DFT results

At the PBE+D3(BJ) level, ordered Al$_{1.5}$Ga$_{0.5}$CO (space group Pm) shows a mixing energy relative to Ga$_{2}$CO and Al$_{2}$CO in the R3m structure of -19.74 meV atom⁻¹.